Calculated properties

## NiN (space group #216)
DFT-HSE06 results
DOS near EF (about ±0.2 eV): 0.622 states/eV per atom
average Fermi velocity: 7.360 10⁵ m/s

## PtO₂ (space group #186), +2% biaxial strain in the (0001) plane, other dimensions held
HSE06+D3(BJ) results
computed minimum direct band gap: 3.547 eV

## Cu2CoIrS4 (space group Pm)
DFT-r2SCAN results
volumetric mass density: 6.110 g/cm³
average nearest-neighbor distance ⟨dNN⟩: 2.186 angstrom
unit-cell parameter a: 6.012 angstrom
b: 3.476 angstrom
length of lattice vector c: 6.888 angstrom
mean Ir–neighbor distance (6 nearest neighbors): 2.357 angstrom

## ZrNi₅ (space group #65)
EAM (force field) results
remark: without LO-TO splitting
ω_max(Γ): 315 1/cm

## Be2Cd2SeTe3 (space group Fmm2)
PET-OMAD-S (machine-learned potential) results
average volume per atom: 26.2 Å³/atom

## VNi (space group #123)
HISS+SOC results
average volume per atom: 11.4 Å³/atom

## CsKLuInCl₆ (space group #146)
DFT-r2SCAN results
volumetric mass density: 3.349 g/cm³
average nearest-neighbor distance ⟨dNN⟩: 2.786 angstrom
unit-cell parameter a: 7.991 angstrom
length of lattice vector c: 18.15 angstrom
average distance from the Lu site to its 6 nearest neighbors: 2.590 angstrom

## LiBeZrAu (space group F-43m)
PET-OMAD-S+D3(BJ) (machine-learned potential) results
lowest zone-centre optic mode frequency (negative when imaginary): 189.2 1/cm

## Sc₂ZrSe₄ (space group #65)
DFT-r2SCAN results
average volume per atom: 22.6 Å³/atom

## RuMn (space group #166), on the lattice of NiMn
DFT-PBEsol results
remark: without LO-TO splitting
ω_max(Γ): 347 1/cm

## Mg₂Cd₃S₄Se (space group #160)
DFT-r2SCAN results
ΔEf: -1.13 eV atom⁻¹

## Ca₂AuAg (space group #225)
DFT-PBEsol results
computed VBM–CBM gap: 0.00 eV

## AgHg₂GaTe₄ (space group #121)
DFT-r2SCAN results
remark: doubtful: the gap is so narrow that the bands may be crossed or inverted
computed minimum direct band gap: 0.137 eV

## SnPt₂S₂Se₄ (space group #8)
BEEF-vdW results
remark: doubtful: it relaxed to a cell whose proportions differ from the given one's by over 8%
average volume per atom: 25.3 Å³/atom

## YLaSi₂ (space group #26)
MACE-MPA-0 (machine-learned potential) results
lowest zone-centre optic mode frequency (negative when imaginary): 84.51 1/cm

## Mo₄Ir₃Pt (space group #42)
DFT-r2SCAN results
average volume per atom: 14.8 Å³/atom